Within r2SCAN+rVV10, Au single atom on pristine 1H-phase MoTe2 monolayer, free-standing (adsorption site, 63-atom periodic sheet) is found to have a HOMO energy relative to the vacuum level on the atom's side of -4.78 eV and an E_LUMO vs. vacuum level on the side with the atom of -4.37 eV.
one Rh atom on free-standing monolayer 1H-MoS2 with one Mo vacancy (where it lands, in a periodic sheet of 80 atoms) was studied in r2SCAN+rVV10, where its HOMO energy relative to the vacuum level on the atom's side equals -5.48 eV and its E_LUMO vs. vacuum level on the side with the atom equals -5.01 eV.
Within HSE06+rVV10 on r2SCAN+rVV10 geometries, one Li atom on free-standing monolayer h-BN with a six-atom hole (one ring) (adsorption site, 66-atom periodic sheet) is found to have a HOMO energy relative to the vacuum level on the atom's side of -5.16 eV and an E_LUMO vs. vacuum level on the side with the atom of -2.63 eV.
Cs single atom on pristine 1H-phase WSe2 monolayer, free-standing (adsorption site, 81-atom periodic sheet) was studied in HSE06+rVV10 on r2SCAN+rVV10 geometries (remark: the spin state depends on the k-mesh), where its HOMO energy relative to the vacuum level on the atom's side equals -2.60 eV and its E_LUMO vs. vacuum level on the side with the atom equals -2.36 eV.
Within r2SCAN+rVV10, free-standing monolayer 1H-MoS2 with two S vacancies, one in each face and as close as they can be, at 2% biaxial tension (79-atom supercell of the sheet) is found to have a highest occupied molecular orbital (HOMO) energy with respect to vacuum of -5.95 eV and a LUMO level (vacuum level = 0) of -5.02 eV.
Within HSE06+rVV10 on r2SCAN+rVV10 geometries, one Sn atom on free-standing monolayer h-BN with a four-atom hole (one N and its three neighbours) whose 6 rim atoms each carry one H (where it lands, in a periodic sheet of 74 atoms) is found to have a HOMO energy relative to the vacuum level on the atom's side of -4.38 eV and an E_LUMO vs. vacuum level on the side with the atom of -2.30 eV.
Within r2SCAN+rVV10, Sb single atom + V_Te(top) + V_Te(bottom), same column, in free-standing 1H-MoTe2 monolayer (adsorption site, 61-atom periodic sheet) is found to have a HOMO energy relative to the vacuum level on the atom's side of -5.00 eV and an E_LUMO vs. vacuum level on the side with the atom of -4.77 eV.
an isolated Mo atom on suspended single-layer h-BN containing a V_B, strained 4% biaxially in tension (adsorption site, 71-atom periodic sheet) was studied in r2SCAN+rVV10, where its HOMO energy relative to the vacuum level on the atom's side equals -4.46 eV and its E_LUMO vs. vacuum level on the side with the atom equals -1.96 eV.
Ag adatom on free-standing single-layer hexagonal BN with an SW defect (relaxed adsorption geometry, approach from above, periodic sheet of 72 atoms) was studied in HSE06+rVV10 on r2SCAN+rVV10 geometries (remark: the atom heals the defect), where its HOMO energy relative to the vacuum level on the atom's side equals -4.52 eV and its E_LUMO vs. vacuum level on the side with the atom equals -2.95 eV.
Within r2SCAN+rVV10, one W atom on free-standing monolayer 1H-WS2 with a vacancy of one W and all its six S neighbours (adsorption site, 74-atom periodic sheet) is found to have a HOMO energy relative to the vacuum level on the atom's side of -5.63 eV and an E_LUMO vs. vacuum level on the side with the atom of -5.29 eV.
single K atom on free-standing monolayer 1H-WS2 with a V_WS6 vacancy complex (one W and its six S neighbours missing) (adsorption site, 74-atom periodic sheet) was studied in HSE06+rVV10 on r2SCAN+rVV10 geometries, where its HOMO energy relative to the vacuum level on the atom's side equals -5.51 eV and its E_LUMO vs. vacuum level on the side with the atom equals -4.74 eV.
Within HSE06+rVV10 on r2SCAN+rVV10 geometries, one Cu atom on free-standing monolayer h-BN with a six-atom hole (one ring) (where it lands, in a periodic sheet of 66 atoms) is found to have a HOMO energy relative to the vacuum level on the atom's side of -4.90 eV and an E_LUMO vs. vacuum level on the side with the atom of -2.97 eV.